Formula  Case  Theory  Remark  In 3d5/2 binding energy (referenced to the vacuum level of the adsorbate-free surface, calibrated to one measured line) [eV]
bixbyite (Ia-3) In₂O₃ with a hydroxylated (111) face carrying bridging OH at an areal density of 3.4 nm⁻²  surface In atom (bonded to 5 O, and to N of the adsorbate; 1.3 Å below the adsorbate-free surface's top heavy atom; one of 2 alike) beside the adsorbed product of the step OH* + NH3 → NH2* + H2O, areal coverage of 0.56 per square nanometer  r2SCAN ΔSCF on r2SCAN+rVV10 geometries  its calibration, in a metal, may not carry over; the product may have lower forms  448.38